First-principles data

[r2SCAN+rVV10] trizinc diarsenide (Zn3As2) (P63mc), without spin polarization: crystal density = 5.75 g/cm^3, crystal binding energy relative to isolated atoms = 2.39 eV/atom, DOS(E_F) = 0.08 per eV per atom [measured: Zn3As2 (tetragonal): density 5.528 g/cm³]
[r2SCAN+rVV10] Ba3IrO5 (P4bm): crystal density = 7.04 g/cm^3, E_compound − E_competing phases = 10 meV per atom, crystal binding energy relative to isolated atoms = 5.52 eV/atom
[r2SCAN+rVV10] Sn3SbAs (P3m1): crystal density = 6.72 g/cm^3, crystal binding energy relative to isolated atoms = 3.23 eV/atom, DOS(E_F) = 0.423 per eV per atom
[r2SCAN+rVV10] Ti2Ni3Bi3 (P-1): crystal density = 9.42 g/cm^3, E_compound − E_competing phases = 56 meV per atom, crystal binding energy relative to isolated atoms = 4.28 eV/atom, DOS(E_F) = 0.59 per eV per atom
[r2SCAN+rVV10] LaScC2 (C2/m), no spin: crystal density = 5.03 g/cm^3, crystal binding energy relative to isolated atoms = 6.35 eV/atom, DOS(E_F) = 0.185 per eV per atom
[DFT (r2SCAN)] Al2Se3 (R-3c): crystal density = 4.70 g/cm^3, E_compound − E_competing phases = 87 meV per atom, crystal binding energy relative to isolated atoms = 3.87 eV/atom [measured: Al2Se3 (phase not stated): cohesive energy 3.93 eV per atom (heats of formation); Al2Se3 (α): density 3.9 g/cm³ (300 K)]
[DFT (r2SCAN)] Zn2WO5 (C2/c): crystal density = 6.79 g/cm^3, E_compound − E_competing phases = 28 meV per atom, crystal binding energy relative to isolated atoms = 5.13 eV/atom
[DFT (r2SCAN)] Sr2HfZn (P4/mmm): crystal density = 4.50 g/cm^3, E_compound − E_competing phases = 244 meV per atom, crystal binding energy relative to isolated atoms = 2.74 eV/atom, DOS(E_F) = 0.78 per eV per atom
[DFT (r2SCAN)] Ti5Ge (P21/m): crystal density = 5.25 g/cm^3, E_compound − E_competing phases = 61 meV per atom, crystal binding energy relative to isolated atoms = 4.82 eV/atom, DOS(E_F) = 0.63 per eV per atom
[DFT (r2SCAN)] VWCr2 (Fm-3m): crystal density = 10.68 g/cm^3, E_compound − E_competing phases = 91 meV per atom, crystal binding energy relative to isolated atoms = 4.85 eV/atom, DOS(E_F) = 0.51 per eV per atom
[r2SCAN+rVV10] SiO2 (P3121): crystal density = 2.71 g/cm^3, E_compound − E_competing phases = -378 meV per atom, crystal binding energy relative to isolated atoms = 6.56 eV/atom [measured: density 2.65 g/cm³ (α-quartz (low quartz)), cohesive energy 6.41 eV per atom (α-quartz)]
[r2SCAN+rVV10] CuSc2O3(TeO3) (Pbcm): crystal density = 5.10 g/cm^3, E_compound − E_competing phases = 125 meV per atom, crystal binding energy relative to isolated atoms = 5.58 eV/atom
[DFT (r2SCAN)] IrAg (P-3m1): crystal density = 16.10 g/cm^3, E_compound − E_competing phases = 45 meV per atom, crystal binding energy relative to isolated atoms = 4.95 eV/atom, DOS(E_F) = 0.58 per eV per atom
[r2SCAN+rVV10] In13P11S3 (P3): crystal density = 4.62 g/cm^3, E_compound − E_competing phases = 46 meV per atom, crystal binding energy relative to isolated atoms = 3.45 eV/atom
[DFT (r2SCAN)] CoPdZrO6 (P312): crystal density = 6.10 g/cm^3, E_compound − E_competing phases = 86 meV per atom, crystal binding energy relative to isolated atoms = 5.19 eV/atom
[r2SCAN+U] LiZn2CoMn2O8 (Cmc21): crystal density = 5.33 g/cm^3, E_compound − E_competing phases = 42 meV per atom
[DFT (r2SCAN)] Li2Mn2GaTe5 (C2): crystal density = 4.52 g/cm^3, E_compound − E_competing phases = 69 meV per atom, crystal binding energy relative to isolated atoms = 3.03 eV/atom, DOS(E_F) = 0.35 per eV per atom
[DFT (r2SCAN)] Mn2Al9 (C2/m): crystal density = 3.58 g/cm^3, E_compound − E_competing phases = 29 meV per atom, crystal binding energy relative to isolated atoms = 3.66 eV/atom, DOS(E_F) = 0.39 per eV per atom
[DFT (r2SCAN)] Ti9Co8Sn3C6 (P4/mmm): crystal density = 7.07 g/cm^3, E_compound − E_competing phases = 38 meV per atom, crystal binding energy relative to isolated atoms = 5.80 eV/atom, DOS(E_F) = 0.22 per eV per atom
[DFT (r2SCAN)] Rh3B2 (C2/m), without spin polarization: crystal density = 10.18 g/cm^3, crystal binding energy relative to isolated atoms = 6.01 eV/atom, DOS(E_F) = 0.52 per eV per atom
[DFT (r2SCAN)] In3C2 (P21/m): crystal density = 6.19 g/cm^3, crystal binding energy relative to isolated atoms = 4.47 eV/atom, DOS(E_F) = 0.28 per eV per atom
[r2SCAN+rVV10] Hf6O12(O2) (P-1): crystal density = 8.94 g/cm^3, crystal binding energy relative to isolated atoms = 7.42 eV/atom
[r2SCAN+U] NaMn2FeO4 (Pmn21): crystal density = 3.93 g/cm^3, E_compound − E_competing phases = 2 meV per atom
[r2SCAN+rVV10] K6Hg3PbSn2 (Cmcm): crystal density = 5.08 g/cm^3, E_compound − E_competing phases = 31 meV per atom, crystal binding energy relative to isolated atoms = 1.76 eV/atom, DOS(E_F) = 0.04 per eV per atom